Simulation summary

Crystal, Case, Functional, Center-to-ligand d_min(V–O) [Å], Longest centre–ligand distance r_max(V–O) [Å], O-V-O bond angle (min.) [°], Largest O–V–O bond angle [°]
gaseous V(OH)(OEt)3, name: triethoxo(hydroxo)vanadium, ωB97X-D3(BJ), 1.760, 1.795, 103, 114